Simulation summary

Compound, Space group, Case, Theory, Remark, Result
Sr2BiPuO6, C2/m, -, r2SCAN+U, -, Bi quadrupolar coupling magnitude 41.3 MHz; highest Bi NQR frequency 6.61 MHz
Rb2PrNpO6, Fm-3m, -, DFT-HSE06, 4f levels left out, theoretical band-gap energy 3.2 eV
Ti3Ta3Sb2, R32, Mössbauer hyperfine parameters of 121Sb, DFT-r2SCAN, -, Sb Mössbauer shift δ (w.r.t. InSb) 3.34 mm/s; Mössbauer quadrupole coupling of antimony -0.32 mm/s; antimony electric field gradient (Vzz) 0.73 ×10²¹ V/m²; EFG asymmetry parameter η at the Sb site 0.00
C10H19Br2N3, P21, -, r2SCAN+rVV10, -, theoretical aV (lowest direct gap) -0.68 eV; bulk modulus under hydrostatic loading 12.2 GPa
C14H26NiO6, P-1, -, DFT-HSE06, -, theoretical smallest valence-to-conduction band separation at the same k-point 4.14 eV
Ag4MgMo2Te8O24, P1, -, r2SCAN+U shifted to the HSE06 gap, -, static index of refraction (electronic only) 2.24; electronic dielectric constant 5.02; optical constant n at 589 nm 2.35; static electronic birefringence 0.143; birefringence at a wavelength of 589 nm 0.159; direct optical absorption onset E_onset at 1 μm⁻¹ 2.98 eV
Ca3Y3AgTe8, R-3m, -, r2SCAN+rVV10, -, mean net atomic charge of Ag from Bader analysis 0.27 e; mean net atomic charge of Ca from Bader analysis 1.47 e; mean net atomic charge of Y from Bader analysis 1.87 e; mean net atomic charge of Te from Bader analysis -1.28 e
PbGa2Sb2O7, R32, -, DFT-r2SCAN, -, me* 0.96 m₀